With r2SCAN on r2SCAN+rVV10 geometries, we obtain for a C atom (in C6H19AlN3; bonded to 3 H and N; C-N 1.48 Å; one of 2 alike) of reacted Al(NMe2)3 (turned into C6H19AlN3 (with H from the slab, on Al and O)) on non-crystalline Al2O3 carrying 7.2 OH per nm² of surface (adsorbed at an areal density of 0.90/nm²) (remark: one small patch, and a learned potential made the glass; the surface is metastable, as it has a lower form; other products may be lower) a ground-state Bader charge of C of 0.32 e, a QTAIM charge of C in the presence of the core hole, including the hole's charge of -0.76 e, a Bader electrons gained by the adsorbate upon core-hole creation (overestimates the charge transfer) of 0.10 and a peak-to-peak variation of the initial-state carbon 1s shift among like atoms of 0.25 eV.
Calculations on a C atom (in C9H9O3Ru; bonded to 3 C and Ru, and to Ru of the surface) of the adsorbed product of the step Ru(dmbd)(CO)3 → C9H9O3Ru* + H* (Ru(dmbd)(CO)3 dissociates at a C-H bond of one of the diene's methyls; dmbd = 2,3-dimethylbutadiene) on bare Ru(0001) (coverage 0.99 per nm²) with r2SCAN on r2SCAN+rVV10 geometries (remark: the product may have lower forms) yield a ground-state Bader charge of C of -0.19 e, a QTAIM charge of C in the presence of the core hole, including the hole's charge of -1.18 e and a Bader electrons gained by the adsorbate upon core-hole creation (overestimates the charge transfer) of 0.76.
With r2SCAN on r2SCAN+rVV10 geometries, we obtain for a C atom (in C4H9S; bonded to 3 H and C) of reacted BuSH (split into C4H9S (on Rh) and H (on Rh)) on bare Rh(111) (coverage 1.01 per nm²) (remark: other products may be lower) a ground-state Bader charge of C of 0.02 e, a QTAIM charge of C in the presence of the core hole, including the hole's charge of -1.12 e and a Bader electrons gained by the adsorbate upon core-hole creation (overestimates the charge transfer) of 0.37.
With r2SCAN on r2SCAN+rVV10 geometries, we obtain for a C atom (bonded to 3 H and C) of intact adsorbed BuOH on amorphous SiO2 after drying, with 1.4 free OH/nm² and exposed, strained Si centers (adsorbed at an areal density of 0.69/nm²) (remark: one small patch, and a learned potential made the glass; the surface is metastable, as it has a lower form) a ground-state Bader charge of C of 0.02 e, a QTAIM charge of C in the presence of the core hole, including the hole's charge of -1.07 e and a Bader electrons gained by the adsorbate upon core-hole creation (overestimates the charge transfer) of 0.05.
Calculations on a C atom (bonded to 3 C and Ru; one of 2 alike) of intact adsorbed tricarbonyl(2,3-dimethylbutadiene)ruthenium on bare Mo(110) (coverage 0.89 per nm²) with r2SCAN on r2SCAN+rVV10 geometries (remark: at best metastable, as a reacted form is lower) yield a ground-state Bader charge of C of -0.14 e.
With r2SCAN on r2SCAN+rVV10 geometries, we obtain for a C atom (in C5HF6O2; bonded to H and 2 C) of reacted hexafluoroacetylacetone (enol) (split into C5HF6O2 (on In and Zn) and H (on O)) on bare a-InGaZnO4 surface (adsorbed at an areal density of 0.86/nm²) (remark: one small patch, and a learned potential made the glass; other products may be lower) a ground-state Bader charge of C of -0.04 e, a QTAIM charge of C in the presence of the core hole, including the hole's charge of -1.25 e and a Bader electrons gained by the adsorbate upon core-hole creation (overestimates the charge transfer) of 0.21.
Calculations on a C atom (bonded to 2 H and 2 C; 4.1 Å above the adsorbate-free surface's top heavy atom) of intact adsorbed Ru(EtCp)2 on 0.25 ML O(fcc)/Ir(111)-(2×2) (adsorbed at an areal density of 0.98/nm²) with r2SCAN on r2SCAN+rVV10 geometries (remark: partly dissociated, with a bond stretched by over 18%) yield a ground-state Bader charge of C of 0.10 e.
With r2SCAN on r2SCAN+rVV10 geometries, we obtain for a C atom (in C2H3O2; bonded to 2 O and C) of reacted acetic acid (split into C2H3O2 (on Hf) and H (on O)) on am-HfO2 with a surface F concentration of 6.7 at./nm² (adsorbed at an areal density of 0.84/nm²) (remark: one small patch, and a learned potential made the glass; the surface is metastable, as it has a lower form; other products may be lower) a ground-state Bader charge of C of 1.63 e.
With r2SCAN on r2SCAN+rVV10 geometries, we obtain for a C atom (in C8H24N4Zr; bonded to 3 H and N; one of 8 alike) of reacted Zr(NMe2)4 (split into C6H18ClN3Zr (with Cl from the slab, with no bond to the surface) and C2H6N (on Si)) on 2×1-reconstructed Si(100) slab with both atoms of every dimer singly Cl-terminated (adsorbed at an areal density of 0.85/nm²) (remark: other products may be lower) a ground-state Bader charge of C of 0.44 e, a QTAIM charge of C in the presence of the core hole, including the hole's charge of -0.75 e, a Bader electrons gained by the adsorbate upon core-hole creation (overestimates the charge transfer) of 0.13 and a peak-to-peak variation of the initial-state carbon 1s shift among like atoms of 0.58 eV.
With r2SCAN on r2SCAN+rVV10 geometries, we obtain for a C atom (bonded to 2 H and 2 C) of intact adsorbed EtCOOH on bare (001) surface of C54-TiSi2 (adsorbed at an areal density of 0.64/nm²) (remark: the thin slab distorts; the surface is metastable, as it has a lower form; a bond of the surface opens) a ground-state Bader charge of C of 0.07 e, a QTAIM charge of C in the presence of the core hole, including the hole's charge of -1.05 e and a Bader electrons gained by the adsorbate upon core-hole creation (overestimates the charge transfer) of 0.37.
Calculations on a C atom (bonded to 3 H and C; one of 2 alike) of intact adsorbed iPrOH on clean (-111)-oriented monoclinic ZrO2 surface (adsorbed at an areal density of 0.75/nm²) with r2SCAN on r2SCAN+rVV10 geometries yield a ground-state Bader charge of C of 0.01 e, a QTAIM charge of C in the presence of the core hole, including the hole's charge of -1.10 e, a Bader electrons gained by the adsorbate upon core-hole creation (overestimates the charge transfer) of 0.10 and a peak-to-peak variation of the initial-state carbon 1s shift among like atoms of 0.12 eV.
With r2SCAN on r2SCAN+rVV10 geometries, we obtain for a C atom (bonded to 2 O and C, and to N of the surface) of intact adsorbed acetic acid on beta-Si3N4 (0001) (clean surface) (adsorbed at an areal density of 0.67/nm²) (remark: the surface is metastable, as it has a lower form; at best metastable, as a reacted form is lower) a ground-state Bader charge of C of 1.46 e, a QTAIM charge of C in the presence of the core hole, including the hole's charge of 0.33 e and a Bader electrons gained by the adsorbate upon core-hole creation (overestimates the charge transfer) of 0.64.
With r2SCAN on r2SCAN+rVV10 geometries, we obtain for a C atom (bonded to O and 2 C, and to Si of the surface) of intact adsorbed hexafluoroacetylacetone (enol) on bare NiSi(010), in the setting Pnma, whose b is the shortest axis (coverage 0.89 per nm²) (remark: the thin slab distorts; the surface is metastable, as it has a lower form) a ground-state Bader charge of C of -0.03 e, a QTAIM charge of C in the presence of the core hole, including the hole's charge of -0.70 e and a Bader electrons gained by the adsorbate upon core-hole creation (overestimates the charge transfer) of 0.64.
With r2SCAN on r2SCAN+rVV10 geometries, we obtain for a C atom (bonded to H and 2 C, and to 2 Ru of the surface) of intact adsorbed Ru(EtCp)2 on clean RuAl(110) surface (adsorbed at an areal density of 1.00/nm²) (remark: partly dissociated, with a bond stretched by over 18%; at best metastable, as a reacted form is lower) a ground-state Bader charge of C of -0.23 e, a QTAIM charge of C in the presence of the core hole, including the hole's charge of -1.10 e and a Bader electrons gained by the adsorbate upon core-hole creation (overestimates the charge transfer) of 0.93.
With r2SCAN on r2SCAN+rVV10 geometries, we obtain for a C atom (bonded to H, C and N; one of 2 alike) of intact adsorbed 1,3-dimethylimidazol-2-ylidene on clean (111) surface of copper (adsorbed at an areal density of 1.14/nm²) a ground-state Bader charge of C of 0.47 e.
With r2SCAN on r2SCAN+rVV10 geometries, we obtain for a C atom (bonded to H, 2 C and La; C-C 1.41 Å, C-La 2.83 Å; one of 6 alike) of gaseous tris(isopropylcyclopentadienyl)lanthanum (La(iPrCp)3) (isolated molecule) a ground-state Bader charge of C of -0.17 e, a QTAIM charge of C in the presence of the core hole, including the hole's charge of -1.30 e and a peak-to-peak variation of the initial-state carbon 1s shift among like atoms of 0.08 eV.